Calculations on an In dopant on a Ga site (In_Ga) (site 1 of 2) in ordered Ga0.75Al0.25Sb (space group P-4m2, No. 115) (1 out of 12) with PBEsol+U yield a calculated ε(lowest unoccupied) − ε(highest occupied) of 0.171 eV. With RS-DDH, we obtain for Fe substituting for Ga in beta-GaS (space group P63/mmc) (1 in 16) a calculated ε(lowest unoccupied) − ε(highest occupied) of 1.188 eV, a net spin magnetisation per cell of 5 μB and a highest spin magnetic moment among all atomic sites of 3.708 μB. Calculations on an As dopant on a Sn site (As_Sn) in rocksalt SnSe (1 out of 16) with r2SCAN yield a calculated ε(lowest unoccupied) − ε(highest occupied) of 0.000 eV. Calculations on As2 In4 P1 Sb1 (space group P-4m2, No. 115) with r2SCAN yield a calculated ε(lowest unoccupied) − ε(highest occupied) of 0.071 eV. With SCAN+rVV10, we obtain for a Cd dopant on a Zn site (Cd_Zn) (site 4 of 4) in ordered Hg0.5Zn0.5Se (space group P3m1, No. 156) (1 out of 12) a calculated ε(lowest unoccupied) − ε(highest occupied) of 0.000 eV. Calculations on a neutral S-site vacancy (V_S) (next to 3 Mo) in Mo3 S4 Te4 W1 (space group Pmm2, No. 25) (24-atom supercell) with rVV10 yield a calculated ε(lowest unoccupied) − ε(highest occupied) of 0.041 eV. With LDA, we obtain for a neutral Ga antisite on the Al site (Ga_Al) (site 1 of 2) in indium gallium aluminum arsenide (In3GaAl2As6) (space group Cm, No. 8) (36-atom supercell) a calculated ε(lowest unoccupied) − ε(highest occupied) of 0.100 eV. Calculations on an In dopant on a Pd site (In_Pd) in Cl1 F3 K2 Pd1 (space group Amm2, No. 38) (1 out of 4) with r2SCAN yield a calculated ε(lowest unoccupied) − ε(highest occupied) of 1.140 eV. Calculations on Pb substituting for Ga (site 1 of 2) in InCu3Ga4O8 (space group Pmm2) (1 in 8) with HSE06 yield a calculated ε(lowest unoccupied) − ε(highest occupied) of 0.000 eV. With DD-r²SCANH, we obtain for a Ta dopant on a Mg site (Ta_Mg) (site 2 of 2) in β-MgMoO4 (1 out of 4) a calculated ε(lowest unoccupied) − ε(highest occupied) of 3.126 eV, a net spin magnetisation per cell of 3 μB and a highest spin magnetic moment among all atomic sites of 0.792 μB. Calculations on a neutral Sn-site vacancy (V_Sn) (next to 4 Ge) in ordered Sn0.25Si0.25Ge0.5 (space group Amm2, No. 38) (32-atom supercell) with LDA (remark: doubtful: the cell, or its vacuum, may be too small for this result) yield a calculated ε(lowest unoccupied) − ε(highest occupied) of 0.000 eV. Calculations on a neutral Pb interstitial in PbVO3Cl (space group Pnma) (48-atom cell) with DD-RSH-CAM yield a calculated ε(lowest unoccupied) − ε(highest occupied) of 3.723 eV, a net spin magnetisation per cell of 2 μB and a highest spin magnetic moment among all atomic sites of 0.830 μB. Calculations on B5 Ga2 P6 Sb1 (space group R3m, No. 160) with r2SCAN yield a calculated ε(lowest unoccupied) − ε(highest occupied) of 0.182 eV. Calculations on a Ta dopant on a Ni site (Ta_Ni) in O1-NiO2 (space group P-3m1, No. 164) (1 out of 9) with r²SCAN+rVV10 (remark: doubtful: a missing or small moment may come from starting with too little spin, or none) yield a calculated ε(lowest unoccupied) − ε(highest occupied) of 0.000 eV. With PBEsol, we obtain for ordered Sr0.5Ca0.5Te2 (space group P4/nbm, No. 125) a calculated ε(lowest unoccupied) − ε(highest occupied) of 0.000 eV. With LDA, we obtain for a neutral In-site vacancy (V_In) (site 1 of 7) in As3 In7 P4 (space group Cm, No. 8) (42-atom supercell) a calculated ε(lowest unoccupied) − ε(highest occupied) of 0.000 eV.